LaCuAsP in I4/mmm | DFT-r2SCAN | intensity reflection coefficient at 450 nm: 43 % | intensity reflection coefficient at 550 nm: 40 % | intensity reflection coefficient at 633 nm: 44 % | intensity reflection coefficient at 650 nm: 45 %
Bi<sub>4</sub>CuNi<sub>2</sub> in Cmcm | r²SCAN+rVV10 | intensity reflection coefficient at 450 nm: 53 % | intensity reflection coefficient at 550 nm: 50 % | intensity reflection coefficient at 633 nm: 54 % | intensity reflection coefficient at 650 nm: 55 %
PuCdRb<sub>2</sub>O<sub>6</sub> in Fm-3m | DFT-r2SCAN | intensity reflection coefficient at 450 nm: 30 % | intensity reflection coefficient at 550 nm: 20 % | intensity reflection coefficient at 633 nm: 16 % | intensity reflection coefficient at 650 nm: 15 %
SrRhPd2B in P4/mmm | DFT-r2SCAN | intensity reflection coefficient at 450 nm: 51 % | intensity reflection coefficient at 550 nm: 58 % | intensity reflection coefficient at 633 nm: 59 % | intensity reflection coefficient at 650 nm: 59 %
Ga<sub>3</sub>PtMg<sub>2</sub> in P6<sub>3</sub>/mmc | DFT-r2SCAN | intensity reflection coefficient at 450 nm: 62 % | intensity reflection coefficient at 550 nm: 67 % | intensity reflection coefficient at 633 nm: 64 % | intensity reflection coefficient at 650 nm: 63 %
Ir<sub>3</sub>Ru<sub>2</sub>Ni in C2/m | DFT-r2SCAN | intensity reflection coefficient at 450 nm: 73 % | intensity reflection coefficient at 550 nm: 76 % | intensity reflection coefficient at 633 nm: 78 % | intensity reflection coefficient at 650 nm: 78 %
Zn<sub>4</sub>Au<sub>2</sub>Ca<sub>3</sub> in C2/m | DFT-r2SCAN | intensity reflection coefficient at 450 nm: 62 % | intensity reflection coefficient at 550 nm: 64 % | intensity reflection coefficient at 633 nm: 72 % | intensity reflection coefficient at 650 nm: 74 %
AlAu<sub>5</sub>Ca in I-4m2 | DFT-r2SCAN | intensity reflection coefficient at 450 nm: 54 % | intensity reflection coefficient at 550 nm: 64 % | intensity reflection coefficient at 633 nm: 65 % | intensity reflection coefficient at 650 nm: 65 %
Np2AsN2 in P-3m1 | DFT-r2SCAN | intensity reflection coefficient at 450 nm: 43 % | intensity reflection coefficient at 550 nm: 46 % | intensity reflection coefficient at 633 nm: 45 % | intensity reflection coefficient at 650 nm: 44 %
Ag<sub>3</sub>RhMg<sub>4</sub> in P4/mmm | DFT-r2SCAN | intensity reflection coefficient at 450 nm: 70 % | intensity reflection coefficient at 550 nm: 67 % | intensity reflection coefficient at 633 nm: 74 % | intensity reflection coefficient at 650 nm: 75 %
ZnPtCa<sub>2</sub> in P2<sub>1</sub>/m | DFT-r2SCAN | intensity reflection coefficient at 450 nm: 48 % | intensity reflection coefficient at 550 nm: 51 % | intensity reflection coefficient at 633 nm: 50 % | intensity reflection coefficient at 650 nm: 50 %
BaAgAl6 in P4/mmm | DFT-r2SCAN | intensity reflection coefficient at 450 nm: 62 % | intensity reflection coefficient at 550 nm: 58 % | intensity reflection coefficient at 633 nm: 54 % | intensity reflection coefficient at 650 nm: 54 %
ZnPd<sub>2</sub>La in Pnma | DFT-r2SCAN | intensity reflection coefficient at 450 nm: 49 % | intensity reflection coefficient at 550 nm: 49 % | intensity reflection coefficient at 633 nm: 51 % | intensity reflection coefficient at 650 nm: 52 %
BaPt2CuGa4 in R-3m | DFT-r2SCAN | intensity reflection coefficient at 450 nm: 37 % | intensity reflection coefficient at 550 nm: 55 % | intensity reflection coefficient at 633 nm: 61 % | intensity reflection coefficient at 650 nm: 62 %
AlMgLa in Imma | DFT-r2SCAN | intensity reflection coefficient at 450 nm: 62 % | intensity reflection coefficient at 550 nm: 67 % | intensity reflection coefficient at 633 nm: 68 % | intensity reflection coefficient at 650 nm: 66 %
HfZrAs in Pnma | DFT-r2SCAN | intensity reflection coefficient at 450 nm: 45 % | intensity reflection coefficient at 550 nm: 48 % | intensity reflection coefficient at 633 nm: 51 % | intensity reflection coefficient at 650 nm: 52 %
Ga<sub>2</sub>Ir<sub>2</sub>CoMnTi<sub>2</sub> in P-4m2 | DFT-r2SCAN | intensity reflection coefficient at 450 nm: 50 % | intensity reflection coefficient at 550 nm: 46 % | intensity reflection coefficient at 633 nm: 44 % | intensity reflection coefficient at 650 nm: 45 %
Cu<sub>9</sub>Mg<sub>3</sub>La<sub>2</sub> in C222 | DFT-r2SCAN | intensity reflection coefficient at 450 nm: 59 % | intensity reflection coefficient at 550 nm: 58 % | intensity reflection coefficient at 633 nm: 61 % | intensity reflection coefficient at 650 nm: 63 %
Zn<sub>2</sub>Pt<sub>4</sub>La<sub>3</sub> in C2/m | DFT-r2SCAN | intensity reflection coefficient at 450 nm: 44 % | intensity reflection coefficient at 550 nm: 43 % | intensity reflection coefficient at 633 nm: 49 % | intensity reflection coefficient at 650 nm: 50 %
Hf3Ti4As4 in Immm | DFT-r2SCAN | intensity reflection coefficient at 450 nm: 48 % | intensity reflection coefficient at 550 nm: 52 % | intensity reflection coefficient at 633 nm: 51 % | intensity reflection coefficient at 650 nm: 52 %
Ni2PdZn8 in C2/m | DFT-r2SCAN | intensity reflection coefficient at 450 nm: 58 % | intensity reflection coefficient at 550 nm: 55 % | intensity reflection coefficient at 633 nm: 57 % | intensity reflection coefficient at 650 nm: 58 %
AlAgSr in P2<sub>1</sub>/c | DFT-r2SCAN | intensity reflection coefficient at 450 nm: 53 % | intensity reflection coefficient at 550 nm: 59 % | intensity reflection coefficient at 633 nm: 66 % | intensity reflection coefficient at 650 nm: 66 %
AlSr in Cmcm | DFT-r2SCAN | intensity reflection coefficient at 450 nm: 41 % | intensity reflection coefficient at 550 nm: 44 % | intensity reflection coefficient at 633 nm: 48 % | intensity reflection coefficient at 650 nm: 48 %
RhLa<sub>2</sub>Ge<sub>3</sub> in Pmm2 | DFT-r2SCAN | intensity reflection coefficient at 450 nm: 47 % | intensity reflection coefficient at 550 nm: 53 % | intensity reflection coefficient at 633 nm: 52 % | intensity reflection coefficient at 650 nm: 53 %
RuLaSb<sub>2</sub> in P4/nmm | r²SCAN+rVV10 | intensity reflection coefficient at 450 nm: 45 % | intensity reflection coefficient at 550 nm: 46 % | intensity reflection coefficient at 633 nm: 52 % | intensity reflection coefficient at 650 nm: 53 %
La3Rh2Cu2Si4 in Immm | DFT-r2SCAN | intensity reflection coefficient at 450 nm: 41 % | intensity reflection coefficient at 550 nm: 42 % | intensity reflection coefficient at 633 nm: 46 % | intensity reflection coefficient at 650 nm: 47 %
Y<sub>4</sub>C<sub>2</sub>SbS in P-6m2 | DFT-r2SCAN | intensity reflection coefficient at 450 nm: 35 % | intensity reflection coefficient at 550 nm: 39 % | intensity reflection coefficient at 633 nm: 38 % | intensity reflection coefficient at 650 nm: 38 %
NiNb<sub>4</sub>Si in P4/mcc | DFT-r2SCAN | intensity reflection coefficient at 450 nm: 54 % | intensity reflection coefficient at 550 nm: 60 % | intensity reflection coefficient at 633 nm: 59 % | intensity reflection coefficient at 650 nm: 60 %
ordered BaPd<sub>3</sub>Sb<sub>0.5</sub>As<sub>0.5</sub> in R-3m | DFT-r2SCAN | intensity reflection coefficient at 450 nm: 45 % | intensity reflection coefficient at 550 nm: 50 % | intensity reflection coefficient at 633 nm: 47 % | intensity reflection coefficient at 650 nm: 47 %
SnPtSr<sub>2</sub> in P2<sub>1</sub>/m | DFT-r2SCAN | intensity reflection coefficient at 450 nm: 34 % | intensity reflection coefficient at 550 nm: 39 % | intensity reflection coefficient at 633 nm: 48 % | intensity reflection coefficient at 650 nm: 49 %
Ir3Ga4 in R-3m | DFT-r2SCAN | intensity reflection coefficient at 450 nm: 49 % | intensity reflection coefficient at 550 nm: 51 % | intensity reflection coefficient at 633 nm: 46 % | intensity reflection coefficient at 650 nm: 45 %
PtFe<sub>4</sub>Mo in F-43m | DFT-r2SCAN | intensity reflection coefficient at 450 nm: 58 % | intensity reflection coefficient at 550 nm: 59 % | intensity reflection coefficient at 633 nm: 59 % | intensity reflection coefficient at 650 nm: 59 %